ZrSi3O8(1 0 0) slab (space group Cmmm), 9.1 Å film / DFT (PBEsol) / IP: 6.85 eV